Compound; Symmetry; System; Functional; Remark; Surface formation energy [J m⁻²]
MoRh4Pt4; I4/mmm; (100) surface, 8.2 Å film; r2SCAN+SOC; doubtful: it includes the strain energy of another functional's geometry; 2.52
CaNi2P4; Fddd; (010) surface, 6.9 Å film; SevenNet-l3i5 (machine-learned potential); -; 0.62
PtNi2B; #63; (010) face, 8.3 Å thick; r²SCAN; -; 1.99
Ag8Sb; #139; (100) face, 13.0 Å thick; GGA-PBEsol; -; 1.08
MgZn2F6; P-31m; (10-10) surface, 13.3 Å film; GGA-PBEsol; -; 0.73
Nb4WMo5; #123; (110) face, 4.5 Å thick; HSE06; doubtful: it includes the strain energy of another functional's geometry; 3.02
MgS2; Pa-3; (001) surface, 6.1 Å film; GGA-PBEsol; -; 0.44
Cs2HgF6; #225; (110) face, 9.6 Å thick; SevenNet-0 (machine-learned potential); -; 0.08
ScSeS; #2; (100) face, 7.4 Å thick; r²SCAN; -; 0.69
Ti6Co5Cu; #71; (001) face, 18.8 Å thick; r²SCAN; doubtful; 2.24
TiTaWRu; #99; (110) face, 4.4 Å thick; GGA-PBEsol; -; 2.92
CdSiSb2; #122; (110) face, 4.5 Å thick; r²SCAN; -; 0.43
InSb3Se6; P21/m; (010) surface, 8.2 Å film; N12; doubtful: it includes the strain energy of another functional's geometry; 0.09
RaPo3; #127; (100) face, 16.5 Å thick; BEEF-vdW; doubtful: it includes the strain energy of another functional's geometry; 0.26
ScTi4Rh5; #123; (110) face, 8.4 Å thick; r²SCAN; -; 1.85
Sc3Zn4Al2; #12; (001) face, 14.5 Å thick; GGA-PBEsol; -; 1.30
Cu2SiSe4; #121; (101) face, 4.7 Å thick; GGA-PBEsol; -; 0.35
MoNiCu2; #99; (110) face, 7.3 Å thick; r²SCAN; -; 2.27
Zr5S2; C2/c; (001) surface, 9.6 Å film; BEEF-vdW; doubtful: it includes the strain energy of another functional's geometry; 1.65
Sc3Ru2Al; #123; (110) face, 6.9 Å thick; r²SCAN; -; 1.90
Ni4Au2Si7; #12; (001) face, 7.5 Å thick; PET-OMAD-S (machine-learned potential); -; 1.88
Cu2CdGeSSe3; Cm; (010) surface, 12.0 Å film; HSE06; -; 0.45
Y5PtAu4; #123; (101) face, 10.4 Å thick; r²SCAN; -; 1.31
Nb2VAu; #123; (110) face, 6.8 Å thick; GGA-PBEsol; -; 2.07
Ti4Nb3; #139; (110) face, 11.5 Å thick; GGA-PBEsol; -; 2.08
Cd2SnO4; Pbam; (110) surface, 9.7 Å film; LDA; -; 1.35
Mn2CoAl2B2; #65; (100) face, 7.1 Å thick; HSE06; doubtful: it includes the strain energy of another functional's geometry; 1.41
ZrNi4P2; #136; (001) face, 8.9 Å thick; GGA-PBEsol; -; 2.29
YO2; #12; (010) face, 9.3 Å thick; vdW-DF2; doubtful: it includes the strain energy of another functional's geometry; 1.47
Fe8Si; #139; (100) face, 10.9 Å thick; GGA-PBEsol; doubtful; 3.20
Fe3N2; #62; (100) face, 5.7 Å thick; HSE06; doubtful: it includes the strain energy of another functional's geometry; 1.51
Pt2Te; P63/mmc; (0001) surface, 8.7 Å film; rVV10; -; 2.00